Computed values

Within PET-OMat-S (machine-learned potential), ordered Hf<sub>0.25</sub>Ti<sub>0.75</sub>Si (space group Pm) (Pm configuration, 40% heteroatomic pairs) is found to have a total energy with respect to the Pm configuration with 30% unlike-atom pairs of 3.337 meV atom⁻¹.